DFT results

| Compound | Symmetry | System | Method | Electron affinity [eV] |
|---|---|---|---|---|
| β-YDS | C2/m, no. 12 | (110) face, 10.8 Å film | r²SCAN | 1.7 |